Simulation summary

rhombohedral PAt3 (No. 148), biaxially strained by -0.75% in the (0001) plane | r2SCAN+D3(BJ) | calculated smallest direct gap 1.862 eV
tetragonal Cs3TaSe4 (No. 121) | HSE | calculated smallest direct gap 3.145 eV | hole mass (harmonic mean over directions) 2.207 m_e
ZnBi2Se4 (R3m) | HSE06+D3(BJ) | calculated smallest direct gap 1.195 eV
Os2Al3Ga (C2) | HSE | calculated smallest direct gap 1.571 eV
C6H8N2O2 (P21/c), at 1.5 GPa | vdW-DF-cx | calculated smallest direct gap 2.208 eV
Sn4CdSe2Te3 (R3m), on the lattice of Pb4CdSe2Te3 | GGA-PBEsol (remark: doubtful: the gap is so narrow that the bands may be crossed or inverted) | calculated smallest direct gap 0.238 eV
trigonal Fr3HCl2 (No. 164) | HLE17 | calculated smallest direct gap 4.320 eV
tetragonal CsCaP (No. 129) | r2SCAN+D4 | calculated smallest direct gap 2.095 eV
trigonal Ba3SrGe2O6 (No. 164), biaxially strained by -1% in the (10-10) plane | optB86b-vdW | calculated smallest direct gap 2.336 eV
triclinic As2S3 (No. 2), ε_[010] = +0.5%, uniaxial | rev-vdW-DF2 | calculated smallest direct gap 1.818 eV [measured: unstrained As2S3 (phase not stated): smallest direct gap = 2.8 eV (single crystal, absorption)]
triclinic C4H10N4S2 (No. 2), under an applied pressure of 4 GPa | TASK | calculated smallest direct gap 4.254 eV
monoclinic MgZnHg4S6 (No. 8), at the lattice parameters of MgZnHg4Se6 | HSE | calculated smallest direct gap 1.021 eV